First-principles data

PBE0-D4//rev-vdW-DF2 predicts that solid Zr(C12H28N2Si2)2 (C12H28N2Si2 has SMILES C[Si](C)(C)[N-]C1CCCCC1[N-][Si](C)(C)C) (molecular crystal, space group P31, 3 formula units per primitive cell) (remark: the same calculation in rev-vdW-DF2 missed its lab check on differences between like compounds) has a vibrationless sublimation energy Δ_subE at 0 K of 124.6 kJ mol⁻¹, a latent heat of sublimation at 298 K, estimated by subtracting 2RT from the static energy of 119.6 kJ mol⁻¹ and a van der Waals (D4) contribution to the static-lattice sublimation energy of 151.7 kJ mol⁻¹.
PBE0-D3(BJ)//ωB97X-D3(BJ) predicts that the gas-phase protolysis Ti(N(CH3)2)3Cp + N2H4 → Ti(N(CH3)2)2(NH2NH)Cp + HN(CH3)2 (remark: the same calculation in ωB97M-V missed its lab check on activation energies) has a Δ‡H at 298 K (singlet PES, referenced to separated reactants) of 61.6 kJ mol⁻¹.
LAK + Landauer transport gives the Sn-doped Σ7 (321)[-111] symmetric tilt grain boundary of fcc Ir (dopant on Ir site, 3.62 dopant atoms/nm²) (remark: the same calculation in r2SCAN missed its lab check on pure metals' clean boundaries; may not be converged) a ΔRA relative to the clean boundary of 0.156 fΩ m², a resistance-area product of 0.973 fΩ m², an average reflection probability R of 65.8 % and a ballistic Landauer conductance per unit area of 0.6760 ×10¹⁵ S/m².
rev-vdW-DF2 predicts that the band of the O-H stretch of hydrogen-bonded OH bonded to two Hf (the 2nd highest in wavenumber of 3 such; one mode per cell) at the reacting site after the step O-H* + TaCl5 → O-TaCl4* + HCl on hydroxylated m-HfO2(-111) with 2.3 terminal and 2.3 bridging OH groups per nm² (cell area 1.3 nm²) (remark: such values missed their lab check in r2SCAN+rVV10; the product may have lower forms) has a harmonic normal-mode frequency of 3133 1/cm.
DD-PBE0 on HSE06 geometries gives the (La_Al–La_Al) defect complex in alpha-aluminium oxide (charge +1, spin 1/2, about C1 symmetry, nucleus: Al with 6 O at 1.81 to 1.97 Å, 1.97 Å from the atom with the most spin) a net spin within the atom's Voronoi cell of 0.004 electrons.
PBE0-D3(BJ)/SMD//B3LYP-D4 predicts that Si-N bond breaking by H2F3⁻ (aqueous, SiO_xN_y cluster model Si(OSiH3)2(NH2)-NHSiH3) (3 extra explicit H2O, [etchant] = 1 M, associative pathway) (remark: this method missed its lab check) has a Gibbs free energy of the fourth transition state (Si-N bond cleavage) relative to the separated reactants at 25 °C of -20.5 kJ mol⁻¹ and a relative Gibbs energy of the post-reaction complex (25 °C, separated reactants as zero) of -82.2 kJ mol⁻¹.
r2SCAN gives an In atom (neighbours O at 2.03, 2.16, 2.17, 2.18, 2.25 and 2.36 Å; nearest metal In at 3.15 Å; 5.31 Å from the defect) at an O vacancy with one H 4.0 Å away (charge 0; as H on metal; the missing O was bonded to 4 Zn; the metals nearest to the vacant site are Zn at 1.7 Å, Zn at 1.9 Å, Zn at 2.0 Å, In at 2.5 Å and Zn at 3.2 Å) in amorphous In-Ga-Zn oxide (In:Ga:Zn = 5:1:6) (remark: not checked against measurements; a learned potential made the glass; it may ionize in a larger cell; this method's Ga and In couplings were 30 to 70% too small in two measured radicals; the isotropic part lacks core polarization; this form is never the stable one in HSE06) an isotropic hyperfine parameter a for In-115 of 102 MHz, a smallest-magnitude eigenvalue of the In-115 hyperfine matrix of 100 MHz, a principal hyperfine parameter Aii of ¹¹⁵In (second largest in magnitude) of 100 MHz and a principal ¹¹⁵In hyperfine coupling constant of greatest magnitude of 106 MHz.
r2SCAN predicts that an added fluorine atom in amorphous Ta50Si20N30 (average over simulation cells, zero-point energy not included) (remark: not checked against measurements; a most stable site has a host atom moved to another place, and a lower one may have been missed; the glass itself settled at a site, which makes this unsure; for H in metallic glasses such barriers are mostly above the measured ones; a learned potential made the glass) has a diffusion activation energy of 2.50 eV.
r2SCAN on HSE06 geometries gives Mg on Si's site next to vanadium (V, which isn't a vacancy) on Si's site in 4H-SiC (space group P63mc) (4H polytype, charge +1, spin 1, on the hexagonal site of Si and the quasi-cubic site of Si, about Cs symmetry, nucleus: Si with 4 C at 1.86 to 1.89 Å, 1.86 Å from the atom with the most spin, mean of 2 alike) a net spin within the atom's Voronoi cell of 0.006 electrons.
RPBE//rev-vdW-DF2 predicts that the surface reaction SiH4_ad → SiH3_ad + H_ad on Si-terminated WSi2(112) (tetragonal phase) in the presence of 18.5 coadsorbed W per nm² (surface cell area 1.24 nm²) (remark: the surface itself rearranges; the layer rearranges into a higher form than its reference, and a lower one may exist; the layer is metastable; only an estimate, as no saddle converged; it binds differently on the clean surface) has a difference in gas-referenced transition-state energy between the covered and clean surfaces (covered − clean) of -2.50 eV.
HSE06 ΔSCF on r2SCAN+rVV10 geometries predicts that a Sb atom (in C6H18ClSb2Si2; bonded to 2 Si and Sb) of the adsorbed product of the step O-SbCl2* + Sb(SiMe3)3 → O-SbCl(Sb(SiMe3)2)* + SiMe3Cl (earlier: SbCl3 binds at O-H and loses Cl as HCl) on hydroxylated α-cristobalite SiO2(101) (single silanols, 4.9 OH/nm²) (surface coverage 0.61 nm⁻²) (remark: not checked against measurements; the product may have lower forms; less sure, as electrons probably drifted into a level that the hole pulls down) has a core-level Sb 3d5/2 binding-energy shift (relative to Sb bonded to 3 Si in gaseous Sb(SiMe3)3) of 0.32 eV.
LAK on r2SCAN geometries predicts that a Zn atom (bonded to 4 O at 1.91 to 2.02 Å) (the 3rd highest in coupling of 3 such) in amorphous InGaZnO_x (In/Ga/Zn molar ratio 2/1/2) (quenched sample no. 6, free of defects) (remark: such values missed their lab check; a learned potential made the glass) has a ⁶⁷Zn C_Q of -19.0 MHz.
r2SCAN on HSE06 geometries predicts that Cd_C in diamond (carbon) (charge +1, spin 3/2, about Td symmetry, nucleus: C with 4 C at 1.52 to 1.55 Å, 2.27 Å from the atom with the most spin, mean of 12 alike) has a net spin within the atom's Voronoi cell of 0.040 electrons.
DD-PBE0 on HSE06 geometries gives the (F_O–F_O) defect complex in hafnium orthosilicate (space group I41/amd, no. 141) (charge +1, spin 1/2, about C2 symmetry, nucleus: O with 1 Si at 1.63 Å and 2 Hf at 2.19 to 2.24 Å, 1.63 Å from the atom with the most spin, mean of 2 alike) (remark: this charge is never the stable one) an a_iso(¹⁷O) of -38.3 MHz, a ¹⁷O anisotropic hfi parameter (A∥ − a)/2 of -6.70 MHz and a net spin within the atom's Voronoi cell of 0.040 electrons.
HSE06-D3(BJ)//r2SCAN+rVV10 gives the etch step (*Ge)2(*SiH)Ge• + CH3Cl(g) → (*Ge)2(*SiH)GeCl + CH3(g) (the dangling bond taking Cl from CH3Cl) on (2×1)-reconstructed Si0.5Ge0.5(100) surface with each dimer atom terminated by one hydrogen atom (1.22 nm² surface cell) (remark: not checked against measurements; one random arrangement of the alloy) an E_ads of the reactant (negative if bound) of -0.29 eV, a reaction energy ΔEr (free reactants → free products) of -0.03 eV, a final-state energy relative to the separated reactants (products still adsorbed) of -0.09 eV and an energy required to desorb the volatile reaction product of 0.06 eV.
RPBE//rev-vdW-DF2 gives CH3 on Si-terminated NbSi2(10-12) with 11.7 preadsorbed Si atoms per nm² (surface cell area 1.53 nm²) (remark: the same calculation in rev-vdW-DF2 missed its lab check on clean surfaces; the layer has a lower arrangement that the search missed) an adsorption energy, with more negative values meaning stronger binding of -2.33 eV and an E_ads − E_ads(clean surface), positive if weaker of -0.30 eV.
TASK on r2SCAN geometries gives Ge-substituted BAs (F-43m, 1.56% Ge occupancy on the B site, 5.7×10²⁰ cm⁻³) (periodic neutral impurities, r2SCAN lattice of the undoped host, spin-orbit coupling neglected) (remark: not checked against measurements) a penetration of the Fermi level into the conduction band of the impurity-free host with as many electrons in a uniform positive background of 0.205 eV.
harmonic transition-state theory on RPBE//rev-vdW-DF2 predicts that the reaction MoCp2Cl2* → MoCpCl2* + (Cp)* on Mo(110) precovered with 9.1 CO per nm² (surface cell area 1.75 nm²) (remark: an adsorbed state may be short-lived; the barrier may be far too high, as the path may not begin at the reactant's lowest pose; no saddle, and the path may rise further; may be too fast, as any rise to the separated fragments isn't counted; the reactant is unbound in this method, so this means little) has a log10(kf/s⁻¹) at 200 °C of 7.4, a log10(kf/s⁻¹) at 300 °C of 8.6 and a log10(kf/s⁻¹) at 400 °C of 9.5.
ωB97M-V//r2SCAN+rVV10 gives the ligand transfer F* + Zn(CH3)2 → CH3* + ZnF(CH3), which hands CH3 to a top Al atom (originally bonded to 6 F) on α-AlF3(01-12) at its sixfold site (1.92 nm² cell) (remark: r2SCAN+rVV10 missed its lab check on barriers; a higher saddle may lie on the way; a lower path may exist; a more strongly bound state lies off this path; the barrier may be largely the molecule's release from another site; the saddle may be that of another motion) an overall activation barrier including product desorption (maximum energy increase from any state to a subsequent one) of 2.09 eV.
rev-vdW-DF2 gives the reaction Rh(EtCp)(cod)* → Rh(EtCp)* + cod* on Rh(111) precovered with 5.7 CO per nm² (1.57 nm² cell, cod: 1,5-cyclooctadiene) (remark: this method missed its lab check on clean surfaces' barriers; the barrier may be too high, as the path starts above the reactants' lowest state; DFT didn't follow the whole path; the clean surface's value is doubtful) a difference in gas-referenced transition-state energy between the covered and clean surfaces (covered − clean) of -0.53 eV.
r2SCAN+rVV10 gives perovskite-type SrTiO3 in which neodymium replaces 4 of the strontium atoms and aluminum replaces 4 of the titanium atoms in 8 formula units (one SQS realization, σ = 0, space group Cc) (remark: not checked against measurements; 4f levels left out) an O character of the VBM of 0.96, a normalised weight w_Ti at the conduction band edge of 0.89 and a normalised weight w_O at the conduction band edge of 0.09.
HSE06-D3(BJ)//r2SCAN+rVV10 gives the etch step (*N)SiF3 + COF2(g) → *N(COF) + SiF4(g) (COF2 breaking the last Si-N back bond; once the site has reacted with 2 HF) on (0001) face of beta-Si3N4 bearing 6.0 fluorine atoms and 6.0 NH groups per square nanometer (1.50 nm² surface cell) (remark: not checked against measurements; a better way to the gas may need less) an energy required to desorb the volatile reaction product of 0.31 eV.
r2SCAN with HSE06 band edges predicts that Ni_Ce in ceria (cerium(IV) oxide) (growth conditions chosen to minimise the dopant's formation energy, chemical potentials of -1.31 eV (Ni) and -8.97 eV (Ce) referenced to the elements) (remark: not checked against measurements) has a formation energy at the VBM for charge state -2 of 6.87 eV and a formation energy with the Fermi level at midgap of 3.12 eV.
LAK on r2SCAN geometries predicts that the nearest metal to an H on metal at an O vacancy holding one H (charge +1) in a-InGaZnO4 model prepared by cooling at 3 K/ps (remark: such values missed their lab check; a learned potential made the glass; some sites include a lasting rearrangement of the glass) has an average magnitude of C_Q(⁶⁷Zn) over 9 such Zn sites of 22.7 MHz, a min abs(C_Q) of ⁶⁷Zn over 9 sites where the atom is Zn of 9.7 MHz, a largest absolute ⁶⁷Zn quadrupole coupling constant C_Q among 9 sites occupied by Zn of 30.2 MHz, a 1σ scatter of absolute ⁶⁷Zn C_Q values over 9 sites occupied by Zn of 6.3 MHz, a ⁷¹Ga QCC magnitude (C_Q), avg. of 10 sites where the metal is Ga of 16.2 MHz and a ⁷¹Ga QCC magnitude (C_Q), min. of 10 sites where the metal is Ga of 10.0 MHz.
r2SCAN on r2SCAN+rVV10 geometries predicts that a vacuum-separated Hf0.5Zr0.5O2 (-111) slab containing 6 cation layers and constructed from the monoclinic structure (space group P21/c) (Hf and Zr in alternate planes, with 2 H2O taken up on each face, doped with 2 Gd for Hf and 1 O vacancy per 44 Å² cell, dopants in the second cation layer at the face with the higher vacuum level before doping) (remark: not checked against measurements; sensitive to the arrangement of H) has a change in the vacuum-level step ΔE_vac due to doping (high-E_vac minus low-E_vac surface, labeled before doping) of -0.43 eV.
PBE0-D3(BJ)/SMD//B3LYP-D4 predicts that the aqueous-phase hydrolysis of the Al-As linkage by water in the Al(OH)2(H2O)-AsH2 cluster representing AlAs (neat H₂O, hydrolytic route, 3 added explicit H₂O) (remark: this method missed its lab check; the change with temperature is unreliable; the metal has fewer neighbors than in many solids, so may react far more easily than its film; the metal may hold too few waters; ωB97M-V's barriers on metals are below measured ones) has a log10 k (Eyring, per bond, k in s⁻¹, 80 °C, pure water) of 6.5 and a log10 k (Eyring, per bond, k in s⁻¹, 160 °C, pure water) of 7.6.
HSE06 predicts that Fe_La in hexagonal lanthanum(III) oxide (space group P-3m1, no. 164) (total spin moment of 6 μB in the +1 charge state and 5 μB in the 0 charge state) (remark: such values missed their lab check) has an energy of the effective phonon mode at charge +1, 1D configuration coordinate for the +1/0 transition of 22 meV, a ΔE_rel at q = 0, initial geometry q = +1 of 1.15 eV, a Huang–Rhys factor S for relaxation in charge state 0 from the geometry of charge state +1 of 39, an energy of the effective phonon mode at charge 0, 1D configuration coordinate for the +1/0 transition of 25 meV and a spectral width of the emission at T = 0 K (e⁻ capture, initial q = +1) of 0.47 eV.
HSE06 gives Fe_Mg in B1 magnesia (charge +2, spin 2, about D4h symmetry, nucleus: Mg with 6 O at 2.05 to 2.16 Å, 3.01 Å from the atom with the most spin, mean of 8 alike) a ²⁵Mg NQCC of 2.40 MHz, an asymmetry of the EFG tensor of 0.61 and a net spin within the atom's Voronoi cell of 0.000 electrons.
r2SCAN+rVV10 gives C_i in stibnite antimony(III) sulfide a d_min(C–S), q = +4 of 1.68 Å, a d_min(C–S), q = +2 of 1.80 Å and a d_min(C–S), q = -2 of 1.74 Å.
r2SCAN+rVV10//rev-vdW-DF2 gives the dissociation of adsorbed SiH2Cl2 into adsorbed SiH2Cl and Cl on CH2CHCH2-precovered Ni/Si-terminated NiSi(111) (1.7 CH2CHCH2/nm²) (surface cell area 1.16 nm²) (remark: not checked against measurements) a ΔEr (each adsorbed species calculated separately) of -1.58 eV.
HSE06 on r2SCAN geometries gives a Zn atom (bonded to 4 O; to 5 O without the defect; 3.02 Å from the defect) at an O vacancy holding one H (charge -1; as H on metal; the missing O was bonded to 2 Ga and 1 Zn; nearest metals Ga at 1.9 Å, Zn at 2.1 Å, Ga at 2.6 Å, Zn at 3.0 Å and Zn at 3.1 Å) in amorphous Ga-Zn oxide (Ga:Zn = 1:1) (remark: such values missed their lab check; a learned potential made the glass; metals trap two of the electrons) a ⁶⁷Zn C_Q of 35.6 MHz.
ωB97X-D3(BJ) gives the product complex of the gas-phase ligand exchange Rh(acac)(cod) + SiH2I2 → Rh(cod)I + SiH2IOC(CH3)(CHC(CH3)(O)) (singlet; acac: acetylacetonate, cod: 1,5-cyclooctadiene) a ΔS(298 K, 1 bar) relative to separated reactants of -186.3 J/(mol K), a d(Rh–I) of the additional bond between the reactants of 2.68 Å, a Rh-I MBO (additional reactant–reactant bond) of 0.54 and a Hirshfeld partial charge summed over the first reactant's atoms of 0.24 e.